[DFT-PBEsol] MnP-type platinum monosilicide, (001)-oriented surface, 5.9 Å film: average nearest-neighbor distance ⟨d_NN⟩ = 2.439 Å, film thickness t from the outermost nuclear positions = 4.884 Å, shortest interatomic contact = 2.425 Å
[DFT-PBE] TaNbP2 (tantalum niobium phosphide) (P-6m2), (11-20)-oriented surface, 5.0 Å film: average nearest-neighbor distance ⟨d_NN⟩ = 2.508 Å, film thickness t from the outermost nuclear positions = 3.715 Å, shortest interatomic contact = 2.495 Å
[DFT-PBE] W2Mo (Cmmm), (010) surface, 9.5 Å film: average nearest-neighbor distance ⟨d_NN⟩ = 2.672 Å, film thickness t from the outermost nuclear positions = 7.680 Å, shortest interatomic contact = 2.643 Å
[DFT-PBE] L10 MnGa, (110)-oriented surface, 15.3 Å film: average nearest-neighbor distance ⟨d_NN⟩ = 2.630 Å, film thickness t from the outermost nuclear positions = 13.79 Å, shortest interatomic contact = 2.612 Å
[DFT-PBE] Mg2SSe (P3m1), (11-20)-oriented surface, 4.1 Å film: average nearest-neighbor distance ⟨d_NN⟩ = 2.452 Å, film thickness t from the outermost nuclear positions = 2.591 Å, shortest interatomic contact = 2.340 Å
[DFT-PBE] calcium dibromide, (001)-oriented slab, about 11 Å thick, with Pb for the outermost Ca: average nearest-neighbor distance ⟨d_NN⟩ = 2.875 Å, thickness between the outermost atoms = 8.852 Å, first-neighbor distance from a substitutional site to the film's host atoms = 2.872 Å
[DFT-PBEsol] scandium sesquioxide, (0001)-oriented slab, about 7 Å thick, with S for the outermost O: average nearest-neighbor distance ⟨d_NN⟩ = 2.320 Å, thickness between the outermost atoms = 6.041 Å, first-neighbor distance from a substitutional site to the film's host atoms = 2.369 Å
[DFT-PBEsol] intermetallic CdAl (R-3m), (10-10)-oriented surface, 6.0 Å film: average nearest-neighbor distance ⟨d_NN⟩ = 2.891 Å, film thickness t from the outermost nuclear positions = 5.314 Å, shortest interatomic contact = 2.826 Å
[DFT-r2SCAN] α-CsReO4 (I41/amd), (001) surface, 11.0 Å film: average nearest-neighbor distance ⟨d_NN⟩ = 1.965 Å, film thickness t from the outermost nuclear positions = 9.303 Å, shortest interatomic contact = 1.737 Å
[DFT-PBEsol] lithium aluminum disulfide (R3m), (11-20)-oriented surface, 11.3 Å film: average nearest-neighbor distance ⟨d_NN⟩ = 2.228 Å, film thickness t from the outermost nuclear positions = 10.48 Å, shortest interatomic contact = 2.110 Å
[DFT-PBEsol] Re2WMoO12 (rhenium tungsten molybdenum oxide) (P4mm) (remark: doubtful): average nearest-neighbor distance ⟨d_NN⟩ = 1.833 Å
[DFT-PBE] intermetallic PdFe (R-3m), (11-20)-oriented surface, 6.8 Å film: average nearest-neighbor distance ⟨d_NN⟩ = 2.583 Å, film thickness t from the outermost nuclear positions = 5.436 Å, shortest interatomic contact = 2.480 Å
[DFT-PBEsol] rock-salt zirconium(III) nitride, (110)-oriented surface, 4.8 Å film: average nearest-neighbor distance ⟨d_NN⟩ = 2.210 Å, film thickness t from the outermost nuclear positions = 3.083 Å, shortest interatomic contact = 2.191 Å
[DFT-PBE] α-ditantalum carbide, (10-10)-oriented surface, 5.4 Å film: average nearest-neighbor distance ⟨d_NN⟩ = 2.127 Å, film thickness t from the outermost nuclear positions = 3.996 Å, shortest interatomic contact = 2.097 Å
[DFT-PBEsol] CaBe2Ge2-type LaNi2As2, (100)-oriented surface, 6.3 Å film: average nearest-neighbor distance ⟨d_NN⟩ = 2.472 Å, film thickness t from the outermost nuclear positions = 4.714 Å, shortest interatomic contact = 2.287 Å
[PBE+D3(BJ)] diantimony triselenide (Pnma), freestanding sheet, 2 layers: average nearest-neighbor distance ⟨d_NN⟩ = 2.672 Å, thickness between the outermost atoms = 11.22 Å, mean spacing of neighbouring layers = 5.963 Å